Computed values

## low-density amorphous structure of InGaZnO₄ at 4.75 grams per cubic centimetre, O atom (bonded to 2 Ga and 1 Zn; 2.95 Å from the defect) at an O vacancy holding one H (charge +1; as H on metal; the missing O was bonded to 2 Ga and 1 Zn; nearest metals Zn at 2.0 Å, Ga at 2.5 Å, Ga at 3.3 Å, In at 3.6 Å and In at 3.7 Å)
HSE06 on r2SCAN geometries results
remark: such values missed their lab check; a learned potential made the glass; includes a lasting rearrangement of the glass
quadrupole coupling C_Q of ¹⁷O: 4.80 MHz